(1 0 0) ordered Ge0.2Si0.8 surface (C2/m), 5.6 Å film, hydrogen-capped
functional: HSE06@PBE
calculated minimum direct energy gap: 2.625 eV

(11-20) wurtzite copper monochloride surface, 5.7 Å film
functional: DFT (PBE)
surface energy per unit area: -0.08 J/m²

Si2CGe (P3m1), Sb substituting for Si (3-fold site), 1 in 18
functional: RPBE
remark: doubtful: it includes the strain energy of another functional's geometry
substitutional energy: 0.45 eV

(1 1 0) L10 titanium monoaluminide surface, 12.0 Å film
functional: DFT (PBEsol)
electronic density of states near the Fermi level (within about 0.2 eV): 0.949 states/eV per atom

HgSbS2Cl (Pnma)
functional: DFT (PBE)
formation energy per atom: -0.34 eV/atom

Ti2SiGe (C2/m), As substituting for Si, 25% As
functional: PW91
electronic density of states near the Fermi level (within about 0.4 eV): 0.615 states/eV per atom

HfVS4 (P2/m), two-dimensional (2D) nanosheet, 1 layer
functional: PBE+D3(BJ)
cleavage energy: 0.50 J/m²

ordered Mg0.25Cd0.25Zn0.5O (Pm), neutral Cd-on-Mg antisite (CdMg), 32-atom cell, from the pure elements
functional: MACE-MPA-0 (machine-learned potential)
ΔEf: 3.23 eV